DFT results

r2SCAN+rVV10 run on Hf12As2S19Se3 (R3), middle pair (remark: doubtful: it includes the strain energy of another functional's geometry) finished: interaction energy of the pair (negative for attraction) = -0.118 eV
LDA run on Ni10Co2Fe3Mn (P4mm, #99), middle pair (remark: doubtful: it includes the strain energy of another functional's geometry) finished: interaction energy of the pair (negative for attraction) = -0.076 eV
r2SCAN run on In3Al6CN8 (P1), far pair (remark: doubtful: the reference from which the result counts may be unsound) finished: interaction energy of the pair (negative for attraction) = -0.063 eV
r2SCAN run on Mo4S2AsTe5 (P3m1, #156), far pair (remark: doubtful: it includes the strain energy of another functional's geometry) finished: interaction energy of the pair (negative for attraction) = 0.344 eV